Simulation summary

TiRu2O7 (space group P21/c) was studied in r2SCAN+rVV10, where its largest atomic moment equals 1.02 μB and its magnetisation equals 0.00 T.
Bi6RuO12 (space group P-1) was studied in r2SCAN, where its largest atomic moment equals 1.06 μB, its magnetisation equals 0.00 T, its size of the spin polarisation at Fermi level equals 0.00 % and its lead of parallel spins over the best other order equals -5 meV per magnetic atom.
Within r2SCAN+U+rVV10, CrF5 (space group Pbcm) is found to have a largest atomic moment of 0.84 μB, a magnetisation of 0.00 T and a lead of parallel spins over the best other order of -3 meV per magnetic atom.
Mg2Mn2SnSb (space group P4mm) was studied in r2SCAN, where its largest atomic moment equals 3.86 μB, its magnetisation equals 0.00 T, its size of the spin polarisation at Fermi level equals 0.00 % and its lead of parallel spins over the best other order equals -25 meV per magnetic atom.
Mn22SnB6 (space group Fm-3m) was studied in r2SCAN, where its largest atomic moment equals 3.63 μB, its magnetisation equals 0.13 T, its size of the spin polarisation at Fermi level equals 20 % and its lead of parallel spins over the best other order equals -211 meV per magnetic atom.
Fe3NS2 (space group C2) was studied in r2SCAN, where its largest atomic moment equals 3.18 μB, its magnetisation equals 0.00 T, its size of the spin polarisation at Fermi level equals 0.00 % and its lead of parallel spins over the best other order equals -375.9 meV per magnetic atom.
Within r2SCAN, RhVO4 (space group Cmmm) is found to have a largest atomic moment of 0.39 μB, a magnetisation of 0.04 T, a size of the spin polarisation at Fermi level of 55 % and a lead of parallel spins over the best other order of 6 meV per magnetic atom.
MnTh2N3 (space group Immm) was studied in r2SCAN, where its largest atomic moment equals 2.39 μB, its magnetisation equals 0.00 T, its size of the spin polarisation at Fermi level equals 0.00 % and its lead of parallel spins over the best other order equals -74.6 meV per magnetic atom.
Mn2F5 (space group P-1) was studied in HSE06, where its largest atomic moment equals 4.20 μB, its magnetisation equals 0.00 T and its lead of parallel spins over the best other order equals -9 meV per magnetic atom.
Cu2NbO4F (space group Pnnm) was studied in r2SCAN, where its largest atomic moment equals 0.67 μB, its magnetisation equals 0.00 T and its lead of parallel spins over the best other order equals -29 meV per magnetic atom.
YCoMnF7 (space group Imma) was studied in r2SCAN+U (remark: the magnetic order is undecided), where its largest atomic moment equals 4.24 μB, its magnetisation equals 0.00 T and its lead of parallel spins over the best other order equals -12 meV per magnetic atom.
Within r2SCAN, CdFe2Te4 (space group Pmn21) is found to have a largest atomic moment of 3.43 μB, a magnetisation of 0.00 T and a lead of parallel spins over the best other order of -396 meV per magnetic atom.
Within r2SCAN, Mo3N4 (space group P4/mmm) is found to have a largest atomic moment of 0.67 μB, a magnetisation of 0.00 T, a size of the spin polarisation at Fermi level of 0.00 % and a lead of parallel spins over the best other order of -45 meV per magnetic atom.
CoRu2 (space group P-3m1) was studied in r2SCAN, where its largest atomic moment equals 1.93 μB, its magnetisation equals 0.00 T, its size of the spin polarisation at Fermi level equals 0.00 % and its lead of parallel spins over the best other order equals -9 meV per magnetic atom.
Within r2SCAN, SrNiAg (space group P21/m) (remark: the magnetic order is undecided) is found to have a largest atomic moment of 0.76 μB, a magnetisation of 0.10 T, a size of the spin polarisation at Fermi level of 21 % and a lead of parallel spins over the best other order of 0.0 meV per magnetic atom.
Within r2SCAN, PtHfIrO6 (space group P21/c) is found to have a largest atomic moment of 0.07 μB, a magnetisation of 0.02 T and a size of the spin polarisation at Fermi level of 11 %.